{"compound": "the reaction Rh(Cp)* + O* → Rh* + cyclo[CH(O)CHCHCHCH]* on Rh(111)", "method": "r2SCAN+rVV10//rev-vdW-DF2", "remark": "the same calculation in rev-vdW-DF2 missed its lab check; the saddle is only one stage's, and another may be higher; DFT didn't follow the whole path; the slab's lower magnetic state isn't used", "activation barrier with respect to the separately adsorbed reactants [eV]": 2.29}
{"compound": "reaction Ir(EtCp)* + O* → Ir(cyclo[C(CHCH3)CHCHCHCH])* + OH* on Ir(111)", "method": "RPBE//rev-vdW-DF2", "activation barrier with respect to the separately adsorbed reactants [eV]": 1.28}
{"compound": "reaction between adsorbed cyclo[C(C(C)(CH2))CHCHCCHCH] and adsorbed O that yields adsorbed cyclo[C(C(C)(CH))CHCHCCHCH] and OH on Ru(10-11)", "method": "optB88-vdW//rev-vdW-DF2", "remark": "the same calculation in rev-vdW-DF2 missed its lab check", "activation barrier with respect to the separately adsorbed reactants [eV]": 1.80}
{"compound": "step from cyclo[C(CH2CH3)(O)CHCHCHCHCH]* and O* (initial state) to cyclo[C(CH2CH3)(O)CCHCHCHCH]* and OH* (final state) on the Mo(321) facet", "method": "rev-vdW-DF2", "remark": "this method missed its lab check", "activation barrier with respect to the separately adsorbed reactants [eV]": 1.52}
{"compound": "surface reaction CH2C(N)CH2O(ads) + O(ads) → CH2C(N)CHO(ads) + OH(ads) on Cu(111)", "method": "RPBE//rev-vdW-DF2", "activation barrier with respect to the separately adsorbed reactants [eV]": 0.95}
{"compound": "reaction W(N(CH3)2)* + H* → W* + HN(CH3)2* on W(110)", "method": "RPBE//rev-vdW-DF2", "remark": "the saddle is only one stage's, and another may be higher; DFT didn't follow the whole path", "activation barrier with respect to the separately adsorbed reactants [eV]": 0.99}
{"compound": "surface reaction MoCl4_ads + Si_ads → MoCl3_ads + SiCl_ads on Si-terminated tetragonal MoSi2(112)", "method": "r2SCAN+rVV10//rev-vdW-DF2", "remark": "the same calculation in rev-vdW-DF2 missed its lab check; the surface itself rearranges", "activation barrier with respect to the separately adsorbed reactants [eV]": 0.97}